Calculated properties

Formula & Symmetry & Case & Functional & Remark & Spin polarization around the Fermi energy [%] & net spin magnetisation per cell [Bohr magnetons] \\
\hline
La$_2$PdCu$_3$Al$_4$ & #21 & Fe-on-Cu substitution (4-fold site), 1 out of 9 & HISS & doubtful: the run may have ended in a false, metastable or unconverged electronic or spin state & 0.30 & 0.339 \\
CoCu$_5$Sn$_6$ & #148 & Mn-on-Cu substitution (site 1 of 3), 1 out of 20 & r2SCAN & doubtful & -3.25 & 4.159 \\